First-principles data

Formula	Space group	Case	Method	Remark	Result	measured
Ba2SrSi6	R-3	-	r²SCAN	-	volume 24.9 Å³ per atom	-
Hg4MgSTe4	#119	ε_biax = +0.75% in the (001) plane	r²SCAN	-	energy relative to the unstrained cell 0.440 meV/atom; mean in-plane stress, positive in tension 0.282 GPa	-
Sr2Ca2Mg2P2BiSb	Cm	-	HSE06	-	volume 29.0 Å³ per atom	-
NbVN2	#25	in the unit cell of TaNbN2	HSE12s	-	calculated band gap 0.00 eV	-
PdPtHf4	#123	-	PBEsol	-	bulk modulus 156 GPa	-
BiCoSe	#31	-	HSE06	-	bulk modulus 98 GPa	-
Cd7S2Se3Te2	#160	-	r²SCAN	-	lowest optical phonon at the zone centre (negative if imaginary) 17.73 cm⁻¹	-
Hf2CSi	P63/mmc	-	revTPSS	-	calculated band gap 0.00 eV	-
ZnSe	#156	ε_biax = +2% in the (0001) plane	LDA	-	calculated smallest direct gap 0.878 eV	ZnSe (F-43m): band gap 2.7 eV (p-type)
PbS2	Pnnm	-	HSE06	-	lattice constant a 5.406 Å; lattice constant b 7.022 Å; lattice constant c 4.465 Å; density 5.316 g/cm³; mean distance to the nearest neighbour 2.365 Å	-
TiZrHfN3	#187	-	PBEsol	-	lowest optical phonon at the zone centre (negative if imaginary) 74.50 cm⁻¹; resistivity from phonons at 300 K (in the basal plane) 30.22 μΩ cm; resistivity from phonons at 300 K (along c) 10.75 μΩ cm; electron-phonon coupling constant λ 0.343; electrons' mean free path at 300 K 8.655 nm	-
Ba2Cd2O2SeTe	P3m1	-	SevenNet-0 (machine-learned potential)	-	shear modulus (Hill average) 16.60 GPa; Young's modulus (Hill average) 44.52 GPa; elastic constant C11 73.86 GPa; elastic constant C12 40.15 GPa; elastic constant C13 34.06 GPa; elastic constant C33 59.35 GPa	-
NbS	#187	-	HSE12	-	calculated band gap 0.00 eV	-
Cu2PbSrAs2	#164	-	LDA	-	calculated band gap 0.00 eV	-
ZrGeO4	#12	-	r2SCAN+D3(BJ)-ATM	doubtful: it includes the strain energy of another functional's geometry	energy of formation -2.70 eV per atom	-
L12 Au3Ni	-	-	r²SCAN	doubtful	mean Fermi velocity 4.420 10⁵ m/s	-